DFT results

| Crystal | Space group | Functional | Result |
|---|---|---|---|
| FeGeSe | P21/c | r2SCAN | electron mass (at 7° from a) 1.2 m_e; electron mass (at 7° from the normal to the ab plane) 1.4 m_e; electron mass (along b) 3.1 m_e |
| Ti₆In₂H | #225 | r2SCAN | volume 16.1 Å³ per atom |
| Sr₃V(BO₃)₃ | #148 | r2SCAN+U | gap slope with pressure -0.4 meV/GPa; theoretical gap slope with log volume 0.04 eV; theoretical least direct gap slope with log volume -0.04 eV; log moment slope with log volume 0.04; hydrostatic bulk modulus 97.0 GPa |
| Zr₄Al₁₁Ge | #47 | r2SCAN | interband ε2 (0.5 eV) 30; interband ε2 (0.75 eV) 23; interband ε2 (1 eV) 28; interband ε2 (1.25 eV) 26; interband ε2 (1.5 eV) 27; interband ε2 (2 eV) 31 |